r2SCAN meta-GGA run on amorphous phase of In-Ga-Zn-O with 2:1:3 cation stoichiometry, O atom (neighbours Zn at 2.03 Å (which has 4 O), Zn at 2.09 Å (4 O), In at 2.20 Å (4 O), In at 2.20 Å (6 O); 4.89 Å from the defect) at an O vacancy holding one H (charge 0; as H on metal; the missing O was bonded to 2 In and 1 Zn; nearest metals Zn at 1.8 Å, In at 2.1 Å, In at 2.3 Å, In at 3.4 Å and Zn at 3.4 Å) (remark: not checked against measurements; a learned potential made the glass; it may ionize in a larger cell; this form is never the stable one in HSE06) finished: ¹⁷O isotropic hyperfine coupling constant = -56.7 MHz, ¹⁷O hyperfine principal value (smallest in magnitude) = -46.6 MHz, intermediate-magnitude ¹⁷O A-tensor principal component = -46.9 MHz, ¹⁷O hyperfine principal value (largest in magnitude) = -76.7 MHz
RPBE run on cubic RuAl (ruthenium aluminide) [Pm-3m, No. 221], relaxed [111] tensile loading at a fixed hydrostatic pressure of 8 GPa, with the pressurized crystal as the stress and strain reference finished: σ_true at 1% tensile strain = 3.23 GPa, σ_true at 2.5% tensile strain = 7.53 GPa, σ_true at 5% tensile strain = 13.4 GPa, σ_true at 7.5% tensile strain = 17.9 GPa, σ_true at 10% tensile strain = 21.1 GPa, σ_true at 12.5% tensile strain = 23.3 GPa